formula; symmetry; theory; C44 [GPa]; VRH Poisson's ratio; longitudinal wave velocity of the polycrystalline aggregate [km s⁻¹]; speed of sound (shear waves, polycrystal) [km s⁻¹]; θ_D^el [K]
Cd5S2Te3; R-3m; PET-OMAD-S (machine-learned potential); 31.50; 0.329; 3.663; 1.850; 214.1
GaY2Sc2N5; R-3m; PET-OMat-S (machine-learned potential); 77.45; 0.308; 7.093; 3.736; 536.8